DFT results

- TiTaPd [P4/nmm]: r2SCAN mean Bader charge (Ta) 0.49 e, mean Bader charge (Pd) -1.12 e
- Ge<sub>5</sub>SbTe<sub>7</sub> [Cm]: r2SCAN+rVV10 states at Fermi level with spin-orbit coupling 0.39 per eV per atom